DFT results

r2SCAN meta-GGA predicts that AlBP2 [R3m] has a B_0 of 110 GPa.

DFT (PBEsol) gives CrTiCN [Cm] (-0.75% biaxial strain in the (001) plane) a longest center-to-vertex distance in the N coordination polyhedron of 2.095 Å and an ε_zz (z normal to the (001) plane) of 0.439 %.

DFT (PBEsol) gives ordered InSb0.25As0.75 [P-43m] (+3% biaxial strain in the (001) plane) an energy difference ΔE with respect to the unstrained lattice of 9.663 meV per atom and an average in-plane stress (tensile positive) of 1.870 GPa.

MACE-MPA-0 (machine-learned potential) predicts that ordered SrZr0.5Ti0.5O3 [P4/mcc] has a cell volume per atom of 13.3 Å³ per atom.

r²SCAN+rVV10 predicts that ordered WSe0.5Te1.5 [P-3m1] (P-3m1 order with 5% unlike pairs) has an energy measured from that of the P3m1 ordering with an unlike-pair fraction of 20% of 1.437 meV per atom.

B3LYP predicts that ordered GaSe0.75S0.25 [P3m1] has a calculated lowest direct bandgap of 2.083 eV.

PET-MAD-S 1.6 (machine-learned potential) gives WMo2N3 [P-3m1] (remark: without LO-TO splitting) a highest phonon wavenumber at q = 0 (without LO–TO splitting) of 603 cm^-1.

PBE0@PBE gives SrSe [Fm-3m] (on the lattice of CaSe) a calculated lowest direct bandgap of 3.992 eV. In experiments on unstrained SrSe (NaCl type, Fm-3m), the smallest direct gap is 4.47 eV (single crystal, 2 K, direct gap at X point).